Task: estimate the r2SCAN on HSE06 geometries result for Cu on Zn's site next to Mg on Zn's site in wurtzite ZnO (space group P63mc) (charge 0, spin 1/2, about C1 symmetry, nucleus: Cu with 4 O at 1.89 to 2.04 Å, part of the defect and with the most spin) (remark: not checked against measurements).
Answer: copper-63 quadrupolar coupling constant -132 MHz

Q: What does DD-PBE0 on HSE06 geometries give for the Cu<sub>Mg</sub> defect in magnesium oxide (charge +1, spin 1, about Oh symmetry, nucleus: Cu with 6 O at 2.03 Å, part of the defect and with the most spin) (remark: not checked against measurements)?
A: The copper-63 quadrupolar coupling constant is 0.00 MHz.